Calculated properties

Within DFT-r2SCAN, Zn2SnO4 (P4122) with 25% Ti substitution for Sn (3.1×10²¹ cm⁻³) (periodically doped with neutral impurities, r2SCAN cell parameters from before doping, excluding SOC) (remark: not checked against measurements) is found to have a conduction-band velocity normalised to the undoped value, after correction for supercell folding, at the energy to which one electron per dopant would fill the band of 0.91, a spectral weight of the unfolded conduction band at the level corresponding to one electron per dopant of 80 %, a Ti-projected weight of the conduction band at the E_F expected for one electron per dopant of 9.2 % and a projected weight of the undoped conduction band on the atom to be replaced, at the level one electron per dopant would reach of 5.5 %.
Within TASK on r2SCAN geometries, selenium-doped 3C-SiC (F-43m) with [Se_C] = 7.6×10²⁰ cm⁻³ (1.56% of that sublattice) (periodically doped with neutral impurities, r2SCAN cell parameters from before doping, excluding SOC) (remark: not checked against measurements) is found to have a folding-corrected band slope dE/dk at the Fermi surface relative to the undoped band's of 1.01, a band-unfolding weight on the Fermi surface of 76 %, a Se character of the band at the Fermi surface of 2.8 % and a projected weight of the undoped band on the atom to be replaced, at the Fermi surface of 0.4 %.
4H-SiC (P63mc) with Pb on 6.25% of the Si sites (3.0×10²¹ cm⁻³) (periodic array of neutral dopants, site beside 4 C (hexagonal), at the undoped r2SCAN lattice, site symmetry 3m, no spin-orbit coupling) was studied in TASK on r2SCAN geometries (remark: not checked against measurements; another form is close in energy, and other methods may prefer it), where its conduction-band velocity normalised to the undoped value, after correction for supercell folding, at the energy to which one electron per dopant would fill the band equals 0.93, its spectral weight of the unfolded conduction band at the level corresponding to one electron per dopant equals 82 %, its Pb-projected weight of the conduction band at the E_F expected for one electron per dopant equals 3.6 % and its projected weight of the undoped conduction band on the atom to be replaced, at the level one electron per dopant would reach equals 4.6 %.
Zn2SnO4 (P4122) with Ge on 3.12% of the Zn sites (7.7×10²⁰ cm⁻³) (periodic array of neutral dopants, site beside 6 O, at the undoped r2SCAN lattice, site symmetry 2, no spin-orbit coupling) was studied in TASK on r2SCAN geometries (remark: not checked against measurements; another form is close in energy, and other methods may prefer it), where its folding-corrected band slope dE/dk at the Fermi surface relative to the undoped band's equals 1.02, its band-unfolding weight on the Fermi surface equals 93 %, its Ge character of the band at the Fermi surface equals 2.3 % and its projected weight of the undoped band on the atom to be replaced, at the Fermi surface equals 0.5 %.
Si-doped anatase TiO2 (I41/amd) with 3.12% of the Ti sites substituted (9.1×10²⁰ cm⁻³) (periodically doped with neutral impurities, r2SCAN cell parameters from before doping, excluding SOC) was studied in LAK on r2SCAN geometries (remark: not checked against measurements), where its conduction-band velocity normalised to the undoped value, after correction for supercell folding, at the energy to which one electron per dopant would fill the band equals 0.96, its spectral weight of the unfolded conduction band at the level corresponding to one electron per dopant equals 92 %, its Si-projected weight of the conduction band at the E_F expected for one electron per dopant equals 0.0 % and its projected weight of the undoped conduction band on the atom to be replaced, at the level one electron per dopant would reach equals 3.0 %.
cubic SrTiO3 (Pm-3m) doped with Cl on 4.17% of the O sites (2.1×10²¹ cm⁻³) (periodically doped with neutral impurities, r2SCAN cell parameters from before doping, excluding SOC) was studied in HSE06 on r2SCAN geometries (remark: not checked against measurements; forms that distort the whole host were lower), where its folding-corrected band slope dE/dk at the Fermi surface relative to the undoped band's equals 1.04, its band-unfolding weight on the Fermi surface equals 92 %, its Cl character of the band at the Fermi surface equals 0.9 % and its projected weight of the undoped band on the atom to be replaced, at the Fermi surface equals 0.1 %.
anatase TiO2 (I41/amd) doped with Sb on 6.25% of the Ti sites (1.8×10²¹ cm⁻³) (periodically doped with neutral impurities, r2SCAN cell parameters from before doping, excluding SOC) was studied in HSE06 on r2SCAN geometries (remark: not checked against measurements), where its folding-corrected band slope dE/dk at the Fermi surface relative to the undoped band's equals 1.04, its band-unfolding weight on the Fermi surface equals 91 %, its Sb character of the band at the Fermi surface equals 0.2 % and its projected weight of the undoped band on the atom to be replaced, at the Fermi surface equals 6.0 %.
ZnSe (F-43m) with Cl on 6.25% of the Se sites (1.4×10²¹ cm⁻³) (periodic array of neutral dopants, at the undoped r2SCAN lattice, no spin-orbit coupling) was studied in HSE06 on r2SCAN geometries (remark: not checked against measurements), where its folding-corrected band slope dE/dk at the Fermi surface relative to the undoped band's equals 0.98, its band-unfolding weight on the Fermi surface equals 85 %, its Cl character of the band at the Fermi surface equals 4.8 % and its projected weight of the undoped band on the atom to be replaced, at the Fermi surface equals 2.7 %.
Within TASK on r2SCAN geometries, ZnSe (F-43m) with 6.25% of the Zn atoms replaced by Li (1.4×10²¹ cm⁻³) (periodically doped with neutral impurities, r2SCAN cell parameters from before doping, excluding SOC) (remark: not checked against measurements) is found to have a folding-corrected band slope dE/dk at the Fermi surface relative to the undoped band's of 0.93, a band-unfolding weight on the Fermi surface of 92 %, a Li character of the band at the Fermi surface of 0.7 % and a projected weight of the undoped band on the atom to be replaced, at the Fermi surface of 1.5 %.
Within DFT-r2SCAN, rutile GeO2 (P42/mnm) with Sn on 2.08% of the Ge sites (7.5×10²⁰ cm⁻³) (periodic array of neutral dopants, at the undoped r2SCAN lattice, no spin-orbit coupling) (remark: not checked against measurements) is found to have a conduction-band velocity normalised to the undoped value, after correction for supercell folding, at the energy to which one electron per dopant would fill the band of 1, a spectral weight of the unfolded conduction band at the level corresponding to one electron per dopant of 99 %, a Sn-projected weight of the conduction band at the E_F expected for one electron per dopant of 0.8 % and a projected weight of the undoped conduction band on the atom to be replaced, at the level one electron per dopant would reach of 1.2 %.
InGaZnO4 (R3m) with Sr on 6.25% of the Zn sites (7.7×10²⁰ cm⁻³) (crystal with Ga and Zn in separate layers, periodic array of neutral dopants, at the undoped r2SCAN lattice, site symmetry m, no spin-orbit coupling) was studied in LAK on r2SCAN geometries (remark: not checked against measurements), where its conduction-band velocity normalised to the undoped value, after correction for supercell folding, at the energy to which one electron per dopant would fill the band equals 0.99, its spectral weight of the unfolded conduction band at the level corresponding to one electron per dopant equals 98 %, its Sr-projected weight of the conduction band at the E_F expected for one electron per dopant equals 0.2 % and its projected weight of the undoped conduction band on the atom to be replaced, at the level one electron per dopant would reach equals 0.5 %.
the P-4m2 phase of GaAlAs2 with cadmium substituted for 6.25% of its gallium atoms (6.8×10²⁰ dopants per cm³) (atomically ordered alloy, neutral dopants on a regular lattice, r2SCAN cell of the dopant-free crystal, SOC off) was studied in HSE06 on r2SCAN geometries (remark: not checked against measurements), where its folding-corrected band slope dE/dk at the Fermi surface relative to the undoped band's equals 0.95, its band-unfolding weight on the Fermi surface equals 87 %, its Cd character of the band at the Fermi surface equals 3.7 % and its projected weight of the undoped band on the atom to be replaced, at the Fermi surface equals 0.9 %.
MgZnO2 (Pmc21) with Cl on 6.25% of the O sites (2.6×10²¹ cm⁻³) (ordered alloy, periodic array of neutral dopants, site beside 2 Mg and 2 Zn, at the undoped r2SCAN lattice, site symmetry m, no spin-orbit coupling) was studied in TASK on r2SCAN geometries (remark: not checked against measurements; another form is close in energy, and other methods may prefer it), where its folding-corrected band slope dE/dk at the Fermi surface relative to the undoped band's equals 1, its band-unfolding weight on the Fermi surface equals 94 %, its Cl character of the band at the Fermi surface equals 2.8 % and its projected weight of the undoped band on the atom to be replaced, at the Fermi surface equals 3.5 %.
BP (F-43m) with 6.25% of the P atoms replaced by Te (2.7×10²¹ cm⁻³) (periodically doped with neutral impurities, r2SCAN cell parameters from before doping, excluding SOC) was studied in DFT-r2SCAN (remark: not checked against measurements), where its folding-corrected band slope dE/dk at the Fermi surface relative to the undoped band's equals 1, its band-unfolding weight on the Fermi surface equals 97 %, its Te character of the band at the Fermi surface equals 8.5 % and its projected weight of the undoped band on the atom to be replaced, at the Fermi surface equals 3.9 %.
cubic BN (F-43m) doped with Sn on 6.25% of the B sites (5.3×10²¹ cm⁻³) (periodically doped with neutral impurities, r2SCAN cell parameters from before doping, excluding SOC) was studied in HSE06 on r2SCAN geometries (remark: not checked against measurements), where its folding-corrected band slope dE/dk at the Fermi surface relative to the undoped band's equals 0.88, its band-unfolding weight on the Fermi surface equals 76 %, its Sn character of the band at the Fermi surface equals 18 % and its projected weight of the undoped band on the atom to be replaced, at the Fermi surface equals 4.0 %.
heavily doped AlSb (F-43m) with 3.12% substitution of Al by Be ([Be] = 5.4×10²⁰ cm⁻³) (non-SOC calculation, ordered array of charge-neutral dopants, undoped r2SCAN+rVV10 cell parameters) was studied in HSE06 on r2SCAN geometries (remark: not checked against measurements), where its folding-corrected band slope dE/dk at the Fermi surface relative to the undoped band's equals 1.01, its band-unfolding weight on the Fermi surface equals 98 %, its Be character of the band at the Fermi surface equals 0.8 % and its projected weight of the undoped band on the atom to be replaced, at the Fermi surface equals 0.4 %.
heavily doped ZnSe (F-43m) with 1.56% substitution of Zn by Al ([Al] = 3.4×10²⁰ cm⁻³) (periodically doped with neutral impurities, r2SCAN cell parameters from before doping, excluding SOC) was studied in TASK on r2SCAN geometries (remark: not checked against measurements), where its folding-corrected band slope dE/dk at the Fermi surface relative to the undoped band's equals 1, its band-unfolding weight on the Fermi surface equals 99 %, its Al character of the band at the Fermi surface equals 1.0 % and its projected weight of the undoped band on the atom to be replaced, at the Fermi surface equals 0.7 %.
heavily doped GaSb (F-43m) with 1.56% substitution of Ga by Be ([Be] = 2.7×10²⁰ cm⁻³) (non-SOC calculation, ordered array of charge-neutral dopants, undoped r2SCAN+rVV10 cell parameters) was studied in DFT-r2SCAN (remark: not checked against measurements), where its folding-corrected band slope dE/dk at the Fermi surface relative to the undoped band's equals 0.99, its band-unfolding weight on the Fermi surface equals 99 %, its Be character of the band at the Fermi surface equals 0.3 % and its projected weight of the undoped band on the atom to be replaced, at the Fermi surface equals 0.4 %.
Within TASK on r2SCAN+rVV10 geometries, P3̅m1 HfS2 with V at 6.2×10²⁰ cm⁻³ on 4.17% of Hf sites (bulk layered compound, periodic impurities in the neutral charge state, lattice vectors from r2SCAN+rVV10 before doping, SOC off) (remark: not checked against measurements) is found to have a conduction-band velocity normalised to the undoped value, after correction for supercell folding, at the energy to which one electron per dopant would fill the band of 0.93, a spectral weight of the unfolded conduction band at the level corresponding to one electron per dopant of 73 %, a V-projected weight of the conduction band at the E_F expected for one electron per dopant of 14 % and a projected weight of the undoped conduction band on the atom to be replaced, at the level one electron per dopant would reach of 3.4 %.
Mn-doped Si (Fd-3m, 3.9×10²⁰ cm⁻³, 0.781 at.% substitutional Mn) (periodically doped with neutral impurities, r2SCAN cell parameters from before doping, excluding SOC) was studied in DFT-r2SCAN (remark: not checked against measurements), where its conduction-band velocity normalised to the undoped value, after correction for supercell folding, at the energy to which one electron per dopant would fill the band equals 0.98, its spectral weight of the unfolded conduction band at the level corresponding to one electron per dopant equals 94 %, its Mn-projected weight of the conduction band at the E_F expected for one electron per dopant equals 5.9 % and its projected weight of the undoped conduction band on the atom to be replaced, at the level one electron per dopant would reach equals 0.8 %.
Within LAK on r2SCAN geometries, cubic In2O3 (space group Ia-3) in which Ge replaces 1.56% of the In atoms (4.8×10²⁰ cm⁻³) (neutral dopant in a periodic supercell, site coordinated by 6 O, undoped r2SCAN lattice parameters, site symmetry -3, without SOC) (remark: not checked against measurements; another form is close in energy, and other methods may prefer it) is found to have a folding-corrected band slope dE/dk at the Fermi surface relative to the undoped band's of 1, a band-unfolding weight on the Fermi surface of 98 %, a Ge character of the band at the Fermi surface of 1.2 % and a projected weight of the undoped band on the atom to be replaced, at the Fermi surface of 1.0 %.
Zn2SnO4 (P4122) with W on 25% of the Sn sites (3.1×10²¹ cm⁻³) (periodic array of neutral dopants, at the undoped r2SCAN lattice, no spin-orbit coupling) was studied in HSE06 on r2SCAN geometries (remark: not checked against measurements), where its conduction-band velocity normalised to the undoped value, after correction for supercell folding, at the energy to which one electron per dopant would fill the band equals 0.93, its spectral weight of the unfolded conduction band at the level corresponding to one electron per dopant equals 79 %, its W-projected weight of the conduction band at the E_F expected for one electron per dopant equals 9.0 % and its projected weight of the undoped conduction band on the atom to be replaced, at the level one electron per dopant would reach equals 6.1 %.
Within LAK on r2SCAN geometries, InGaZnO4 (R3m) with P on 11.1% of the Zn sites (1.4×10²¹ cm⁻³) (crystal with Ga and Zn in separate layers, periodic array of neutral dopants, at the undoped r2SCAN lattice, site symmetry m, no spin-orbit coupling) (remark: not checked against measurements; the host is distorted throughout the cell; another form is close in energy, and other methods may prefer it) is found to have a folding-corrected band slope dE/dk at the Fermi surface relative to the undoped band's of 0.90, a band-unfolding weight on the Fermi surface of 87 %, a P character of the band at the Fermi surface of 1.7 % and a projected weight of the undoped band on the atom to be replaced, at the Fermi surface of 0.9 %.
Si (Fd-3m) with In on 0.781% of the Si sites (3.9×10²⁰ cm⁻³) (periodic array of neutral dopants, at the undoped r2SCAN lattice, no spin-orbit coupling) was studied in HSE06 on r2SCAN geometries (remark: not checked against measurements; the mass is rough, as the band is strongly mixed), where its folding-corrected band slope dE/dk at the Fermi surface relative to the undoped band's equals 0.89.
Within HSE06 on r2SCAN geometries, cubic SrTiO3 (Pm-3m) doped with La on 12.5% of the Sr sites (2.1×10²¹ cm⁻³) (periodically doped with neutral impurities, r2SCAN cell parameters from before doping, excluding SOC) (remark: not checked against measurements; forms that distort the whole host were lower) is found to have a folding-corrected band slope dE/dk at the Fermi surface relative to the undoped band's of 1, a band-unfolding weight on the Fermi surface of 98 %, a La character of the band at the Fermi surface of 0.7 % and a projected weight of the undoped band on the atom to be replaced, at the Fermi surface of 0.2 %.
P-doped GaN (P63mc, 6.25% of N sites substituted, 2.7×10²¹ cm⁻³) (periodically doped with neutral impurities, r2SCAN cell parameters from before doping, excluding SOC) was studied in HSE06 on r2SCAN geometries (remark: not checked against measurements), where its conduction-band velocity normalised to the undoped value, after correction for supercell folding, at the energy to which one electron per dopant would fill the band equals 1, its spectral weight of the unfolded conduction band at the level corresponding to one electron per dopant equals 78 %, its P-projected weight of the conduction band at the E_F expected for one electron per dopant equals 0.8 % and its projected weight of the undoped conduction band on the atom to be replaced, at the level one electron per dopant would reach equals 4.1 %.
heavily doped InAs (F-43m) with 3.12% substitution of In by Ca ([Ca] = 5.6×10²⁰ cm⁻³) (non-SOC calculation, ordered array of charge-neutral dopants, undoped r2SCAN+rVV10 cell parameters) was studied in DFT-r2SCAN (remark: not checked against measurements), where its folding-corrected band slope dE/dk at the Fermi surface relative to the undoped band's equals 0.86, its band-unfolding weight on the Fermi surface equals 90 %, its Ca character of the band at the Fermi surface equals 2.2 % and its projected weight of the undoped band on the atom to be replaced, at the Fermi surface equals 0.8 %.